When the reaction Ru(C6H6)(tmm)* → Ru(cyclo[CCHCHCHCHCH])(tmm)* + H* on Ru(0001) precovered with 7.5 NH per nm² (1.59 nm² cell, tmm: trimethylenemethane) is calculated with optB88-vdW//rev-vdW-DF2 (remark: the same calculation in rev-vdW-DF2 missed its lab check on clean surfaces' barriers; the layer has a lower arrangement that the search missed; the barrier may be too high, as the path starts above the reactants' lowest state; any barrier to entering the layer is left out), the transition-state energy referenced to the vapor-phase reactant is -0.19 eV.